DFT results

When Sc2Au3 [I4/mmm] is calculated with DFT-r2SCAN, the average volume per atom is 19 A^3/atom.
We ran DFT-r2SCAN on As26Ga27N [F-43m] and found that its average volume per atom is 22 A^3/atom.
We ran DFT-r2SCAN on FeSi31 [I-43m] and found that its average volume per atom is 20 A^3/atom.
When InGa15N16 [P3m1] is calculated with r2SCANh, the average volume per atom is 12 A^3/atom.